Compound	Space group	Theory	Result
C<sub>18</sub>H<sub>17</sub>FO<sub>4</sub>	#2	r2SCAN+rVV10	cell volume per atom 9 Å^3/atom
Sr<sub>2</sub>MgAg<sub>2</sub>	#15	r2SCAN	calculated bandgap 0.0 eV